Mn on Ga's site next to Sn on Ga's site in wurtzite GaN [P63mc] (charge 0, spin 5/2, about C1 symmetry, nucleus: Sn with 4 N at 2.00 to 2.05 Å, part of the defect, 3.24 Å from the atom with the most spin) was studied in HSE06, where its atomic spin population (Voronoi partitioning) equals 0.011 electrons, its s-orbital spin population in the atom's PAW sphere equals 0.003 electrons, its site-projected net spin of p character (PAW sphere) equals 0.003 electrons, its d-projected spin magnetization within the atom's PAW sphere equals 0.005 electrons and its f-projected spin magnetization within the atom's PAW sphere equals 0.001 electrons.
Within LDA, a SnSSe (S-Sn-Se from the bottom) on ZrS2 bilayer as its top layer slides from the AbC AbC into the AbC BcA stacking (bottom-up stacking notation, uppercase anions, strained into a commensurate 1×1 cell) (remark: not checked against measurements) is found to have a peak shear stress τ_max, sliding from the AbC AbC stacking of 520 MPa.
Within harmonic transition-state theory on rev-vdW-DF2, the reaction TaH(NH2)Cp2* + H* → Ta(NH2)Cp2* + H2* on N-terminated ε-TaN(10-11) (remark: this method missed its lab check on barriers; an adsorbate's ring lies on the surface, and has nearly left its metal; the path's real top is probably higher; only an estimate, as no saddle converged; a reactant or product has no intact minimum) is found to have a log₁₀(k_1/s⁻¹), forward step, per site with θ = 1 for each adsorbed reactant, T = 200 °C of -3.7, a log₁₀(k_1/s⁻¹), forward step, per site with θ = 1 for each adsorbed reactant, T = 300 °C of -0.6 and a log₁₀(k_1/s⁻¹), forward step, per site with θ = 1 for each adsorbed reactant, T = 400 °C of 1.6.
Within rev-vdW-DF2 on r2SCAN+rVV10 geometries, Y (single atom) / free-standing pristine 1L InSe (remark: the same calculation in r2SCAN+rVV10 missed its lab check; a lower state that displaces an atom of the sheet isn't counted) is found to have a binding energy at the most stable site, relative to the free atom (positive = bound) of 3.54 eV.
Within transition-state theory on r2SCAN+rVV10, the reaction O-Si(SiCl3)Cl2* + glycol → O-Si(SiCl3)Cl(OCH2CH2OH)* + HCl (co-reactant's ligand exchange; following O-H* + Si2Cl6 → O-Si(SiCl3)Cl2* + HCl; the grafted Si is bonded to one O of the surface; SiCl3 = trichlorosilyl) on (101) surface of α-cristobalite SiO2 with 4.9 Q³ silanols per nm² (simulation cell of area 1.63 nm²) (remark: this method missed its lab check on barriers; a higher saddle may lie on the way) is found to have a decadic logarithm of the rate of passage over the barrier (s⁻¹ per empty site) starting from gas at 1 Torr and 200 °C of 4.0, a decadic logarithm of the rate of passage over the barrier (s⁻¹ per empty site) starting from gas at 1 Torr and 300 °C of 3.0, a decadic logarithm of the rate of passage over the barrier (s⁻¹ per empty site) starting from gas at 1 Torr and 400 °C of 2.3, a log10 surface reaction rate constant (s⁻¹, from the adsorbed state, 100 °C) of 5.6, a log10 surface reaction rate constant (s⁻¹, from the adsorbed state, 200 °C) of 7.0 and a log10 surface reaction rate constant (s⁻¹, from the adsorbed state, 300 °C) of 8.0.
Within r2SCAN ΔSCF on r2SCAN+rVV10 geometries, an Al atom (bonded to 3 Cl, and to O of the surface) of intact adsorbed AlCl3 on clean m-HfO2(-111) (adsorbed at an areal density of 0.76/nm²) (remark: its lab check passed, but had no case like this; its calibration, in a metal, may not carry over) is found to have an Al 2p3/2 core-level binding energy (CLBE, from the surface's pre-adsorption vacuum level, aligned to one measured peak) of 79.94 eV.
Within rev-vdW-DF2 on r2SCAN+rVV10 geometries, the reaction Si-O + NH3 → Si-NH2 + H-O of one molecule with one Si-O bond in amorphous Y2Si2O7 (at one 1.64 Å bond picked as typical, with the attacked Si bonded to 4 O, and the leaving O to 2 Si and 1 Y at angles of 101° and 121° to the bond) (remark: not checked against measurements; a learned potential made the glass; other bonds change too; the search is unsure in glasses with a metal; includes a lasting rearrangement of the glass) is found to have an E(pre-reaction complex) − E(empty glass) − E(free molecule) of 2.16 eV.
the entrance-channel complex of the gas-phase protolysis reaction Cu(acac)2 + (CH3)3CNH2 = Cu((CH3)3CNH)(acac) + Hacac (doublet; Hacac: acetylacetone (enol), acac: acetylacetonate) was studied in r2SCAN-D4//ωB97X-D3(BJ) (remark: not checked against measurements), where its ΔH(298 K) relative to separated reactants equals -49.8 kJ/mol.
Within HSE06 on r2SCAN geometries, an O atom (bonded to 4 In; 3.31 Å from the defect) at an O vacancy holding one H (charge +1; as H on metal; the missing O was bonded to 4 In; nearest metals In at 2.1 Å, In at 2.2 Å, In at 2.6 Å, In at 2.6 Å and In at 3.7 Å) in amorphous In-Ga-Zn oxide (In:Ga:Zn = 3:1:1) (remark: such values missed their lab check; a learned potential made the glass) is found to have a C_Q(¹⁷O) of -4.86 MHz.
Within r2SCAN with semicore states, an In atom (bonded to 6 O at 2.12 to 2.44 Å) in amorphous indium-zinc oxide (1:5 In:Zn) (defect-free, melt-quenched sample 5) (remark: such values missed their lab check, which had only other elements; a learned potential made the glass) is found to have a ¹¹⁵In NQCC (C_Q) of -170 MHz.
An O atom (bonded to 1 Si at 1.69 Å and 3 Hf at 2.22 to 2.46 Å; bonded to the added Si; 4.3 Å into the monoclinic HfO2(010) from the electrode's outer plane) at Si on Hf's site (3.6 Å into the monoclinic HfO2(010) from the electrode's outer plane) in a stack of metal-insulator-metal stack of monoclinic (010) HfO2 with (001) TiN electrodes and an additional oxygen dose of 3.7 × 10¹⁴ atoms/cm² was studied in PBEsol ΔSCF on r2SCAN geometries (remark: atoms' shifts narrowly missed their lab check; one small model of the interface; includes a wider rearrangement of the stack; the oxide's binding energies are probably too high), where its Fermi-level-referenced O 1s binding energy (calibrated with one measured line) equals 532.09 eV.
A Si–Si defect pair (Si_Hf–Si_Hf) in ordered Hf0.5Zr0.5O2 [Pc] (polar orthorhombic phase, Hf and Zr in alternate (001) planes, charge +1, spin 1/2, about C1 symmetry, nucleus: Zr with 7 O at 2.04 to 2.33 Å, 2.33 Å from the atom with the most spin) was studied in r2SCAN on HSE06 geometries (remark: a lower, rearranged state exists), where its ⁹¹Zr nuclear quadrupole coupling constant (NQCC) equals -35.4 MHz and its atomic spin population (Voronoi partitioning) equals -0.007 electrons.
Within r2SCAN ΔSCF on r2SCAN+rVV10 geometries, an F atom (bonded to 3 Mg of the surface) of reacted XeF2 (split into Xe (with no bond to the surface) and 2 × F (on Mg)) on bare MgO(100) (coverage 0.71 per nm²) (remark: its lab check passed, but had no case like this; other products may be lower) is found to have a F 1s core-level binding energy (CLBE, from the surface's pre-adsorption vacuum level, aligned to one measured peak) of 689.44 eV.
the reaction SiH3Cl* → SiH3* + Cl* on Si-terminated CoSi2(111) precovered with 1.3 iPr-amd per nm² (1.49 nm² cell, iPr-amd: N,N'-diisopropylacetamidinate) was studied in r2SCAN+rVV10//rev-vdW-DF2 (remark: the same calculation in rev-vdW-DF2 missed its lab check on clean surfaces' barriers; the clean surface's cell may differ in width; it binds differently on the clean surface), where its E_TS(covered) − E_TS(clean), both relative to the gas phase equals -0.10 eV.
An O atom (bonded to 3 Hf at 2.06 to 2.56 Å and 1 Zn at 2.13 Å; 2.2 Å from the defect's centre; 1.6 Å into the amorphous HfO2 from the interface) at an O vacancy (charge +2; 3.3 Å into the amorphous HfO2 from the interface) in a stack of amorphous InGaZnO4 capped with amorphous HfO2 was studied in r2SCAN ΔSCF on HSE06 geometries (remark: atoms' shifts narrowly missed their lab check; one small model of the interface), where its O 1s chemical shift from the average binding energy in the bulk-like region of the amorphous HfO2 in the absence of the defect equals 0.52 eV.
Within HISS, an O vacancy near the interface of GeO2 on Ge(001) (4.8 Å into the amorphous GeO2 from interface 1, at a site bonded to 2 Ge, Fermi level at the VBM of Ge, against O2 molecules) (remark: one site in one model; not checked against measurements) is found to have an E_f (q = +1) of 4.16 eV, an E_f (q = 0) of 3.92 eV and an E_f (q = -1) of 5.52 eV.
Within HSE06, C on O's site in hexagonal La2O3 [P-3m1] (net spin 1 μB at charge +3 and 2 μB at charge +2, in a metastable form at charge +2) (remark: one charge is never the lowest (negative U)) is found to have a (3+/2+) triple donor level above the valence band of 4.06 eV and a (3+/2+) triple donor level below the conduction band of 1.18 eV.
RuAl thermal ALD with alternating RuO4 and Al(CH3)3 pulses, RuO4 first, on RuAl(110) with mixed Al–Ru termination (doses: 10 Pa for 2 s then 100 Pa for 10 s, with 5 s purges) was studied in a mean-field microkinetic model on r2SCAN+rVV10//rev-vdW-DF2 (worse than guessing on published processes) (remark: this model missed its lab check; saturation is unsure, as dense layers rebuild the surface; the slab's lower magnetic state isn't used; no growth of RuAl, with solid Al2O3 favoured; that may be false, as this functional puts deposition too far uphill), where its net GPC (Al, 100 °C) equals 0.00 atoms/nm², its net GPC (Ru, 100 °C) equals 0.00 atoms/nm², its net GPC (Al, 200 °C) equals 0.00 atoms/nm², its net GPC (Ru, 200 °C) equals 0.00 atoms/nm², its net GPC (Al, 300 °C) equals 0.00 atoms/nm² and its net GPC (Ru, 300 °C) equals 0.00 atoms/nm².
Within HSE06-D3(BJ)//r2SCAN+rVV10, the etch step (*N)2Si(OH)2 + H2O(g) + H2O(g) → (*N)Si(OH)3 + *NH + H2O(g) (H2O breaking the Si-N back bond, with a second H2O as the proton's relay; once the site has reacted with 1 H2O) on β-Si3N4(10-10) (NH2: 4.5 nm⁻², NH: 4.5 nm⁻²) (in-plane cell area of 1.32 nm²) (remark: not checked against measurements; a better way to the gas may need less) is found to have a desorption energy E_des of the volatile product of 0.47 eV.
a parallel bilayer of GaSe-type AlSe on ZrS2 sliding from AbC AbbA to AbC BccB stacking (bottom-up stacking notation, uppercase anions, strained into a commensurate 1×1 cell) was studied in rev-vdW-DF2 (remark: not checked against measurements), where its lattice constant a equals 3.707 Å, its change in the electrostatic potential jump, upper minus lower vacuum equals -33.3 mV and its switchable P_2D (half the absolute change in vertical dipole per area) equals 0.148 pC/m.
The reaction La* + 3 F* + 2 Htfac(g) → La vacancy + LaF(tfac)2(g) + 2 HF(g) (tfac = trifluoroacetylacetonate) at a top La atom (originally bonded to 9 F) on (0001) surface of LaF3 (cell area 1.33 nm²) was studied in HSE06-D3(BJ)//r2SCAN+rVV10 (remark: r2SCAN+rVV10 missed its lab check on which materials etch), where its energy change of the overall reaction per etched atom equals 5.03 eV.
The N interstitial in wurtzite BeO (in the q = -1 charge state) was studied in PBEsol, where its distance between N and its nearest O neighbour equals 1.41 Å, its spring constant for stretching between nitrogen and the closest oxygen atom equals 33.5 eV/Å², its N–Be distance to the 2 nearest Be neighbors equals 1.58 Å, its force constant k of the N–Be stretch (2 nearest Be atoms) equals 15.5 eV/Å², its N–Be distance (3rd nearest Be atom) equals 1.69 Å and its N–Be stretching force constant for the 3rd nearest Be atom equals 7.3 eV/Å².
Within rev-vdW-DF2, the band of the Ti-Cl stretch of Cl bonded to Ti (one mode per cell) at the reacting site before the step TiCl3* → TiCl2* + Cl* (earlier: TiCl4 dissociates at its bond to Cl) on Ru(0001) with no preadsorbed species (simulation cell of 1.0 nm²) (remark: such values missed their lab check in r2SCAN+rVV10) is found to have a vibrational frequency in the harmonic approximation of 436 1/cm.
Within r2SCAN, an H atom (of a hydroxyl; nearest O at 0.967 and 2.19 Å; its O has Zn at 2.02 Å (which has 4 O), Zn at 2.11 Å (5 O), Ga at 2.23 Å (4 O)) at interstitial H (charge -1; as a hydroxyl; nearest metals Ga at 2.5 Å, Zn at 2.5 Å, Zn at 2.5 Å, Ga at 3.0 Å and Ga at 3.0 Å) in amorphous gallium-zinc oxide (2:1 Ga:Zn) (remark: such values missed their lab check, which had only other elements; a learned potential made the glass; metals trap two of the electrons; includes a lasting rearrangement of the glass) is found to have a ²H NMR quadrupolar coupling parameter C_Q of 0.299 MHz and a η_Q of 0.05.